First-principles data

Pb5ZnSe6 (space group C2/m) by DFT-HSE06 (remark: doubtful) -> conduction-band effective mass 0.19 m_e
TaNb3Mo3Al (space group R3) by vdW-DF2 -> DOS within ~0.2 eV of E_F 0.698 states/eV per atom
tetragonal Ta2CrIr (space group P4/mmm) by DFT-PBEsol -> cell volume per atom 15 Å3/atom
chalcopyrite ZnSnSb2, -3% uniaxial strain along [110], other dimensions held by DFT-HSE06 -> calculated lowest direct band-gap energy E_dir 0.475 eV [measured: unstrained ZnSnSb2 (chalcopyrite, I-42d): band gap 0.4 eV]
tetragonal Mg6GaSn (space group P4/mmm) by DFT-r2SCAN -> ρ 3.290 g cm⁻³, avg. NN distance r_NN 3.056 Å, lattice parameter a 4.388 Å, c 8.762 Å, average nearest-neighbor distance at the 12-coordinate Ga site 3.061 Å
tetragonal Ti3Zn2Si (space group P4/mmm) by DFT-PBEsol -> cell volume per atom 15 Å3/atom
monoclinic Mg3ZnSi2O8 (space group Cm) by r2SCAN+D4 (remark: doubtful) -> harmonic average of the effective mass of holes over crystal directions 2.105 m_e
HfPt2S6 (space group C2/m) by rVV10 (remark: without LO-TO splitting) -> ω_max(Γ) 328 cm⁻¹